Formula  Symmetry  Case  Method  Result
PbCdSSe  R3m  +2% uniaxial strain along [0001], other dimensions held  MACE-MPA-0 (machine-learned potential)  E_strain 2.143 meV atom⁻¹; uniaxial stress (tension positive) 1.330 GPa
VHfCN  I-4m2  -  r2SCAN meta-GGA  formation energy from the elements -1.17 eV/atom
NaLaSn2O6  I-42m  -2% biaxial strain in the (110) plane  MACE-MPA-0 (machine-learned potential)  volume per atom 12.9 A^3/atom
Sn2Ge5Si  P3m1  +1.2% shear strain between [0001] and [11-20]  PBE+D3(BJ)  average DOS within approximately ±0.2 eV of the Fermi level 0.106 states/eV per atom
YGaN2  P4/mmm  -  MACE-MPA-0 (machine-learned potential)  elastic stiffness coefficient c44 76.25 GPa; Poisson's ratio from the Hill-averaged bulk and shear moduli 0.267; vL (polycrystal) 6.735 km s⁻¹; transverse acoustic velocity vT in polycrystalline form 3.798 km s⁻¹; elastic Debye temperature θD 537.4 K
Sc2GaAlN4  Imm2  +0.5% [010] uniaxial strain  DFT (PBEsol)  longest Sc bond length in the first coordination shell 2.280 angstrom; average Poisson strain -0.127 %
GaAl5Sb3As3  Pm  uniaxially strained by +1.5% along [001], zero transverse strain  PET-MAD-S 1.6+D3(BJ) (machine-learned potential)  E_strain 2.147 meV atom⁻¹; uniaxial stress (tension positive) 1.757 GPa
Pb6Sn2Se3Te5  Amm2  (001) plane strained biaxially by -0.5%  DFT (PBEsol)  longest Se bond length in the first coordination shell 3.128 angstrom; strain perpendicular to the (001) plane 0.057 %